First-principles data

According to r²SCAN+rVV10, the band of the C-H stretch of CH bonded to two C and Ru (mixed with the antisymmetric C-H stretch of CH3 bonded to C; one mode per cell) at the reacting site after the step O-H* + Ru(EtCp)(dmpd) → O-Ru(dmpd)* + EtCpH (dmpd = 2,4-dimethylpentadienyl) on Q³ α-cristobalite SiO$_{2}$(101) surface (4.9 SiOH nm⁻²) (cell covering 1.6 square nanometres) (remark: such values missed their lab check in r2SCAN+rVV10; the product may have lower forms) has a harmonic wavenumber of 3114 cm^-1, an anharmonic wavenumber ν̃_anh (Morse approximation) of 2985 cm^-1 and a harmonic wavenumber after deuteration (H → D) of 2306 cm^-1.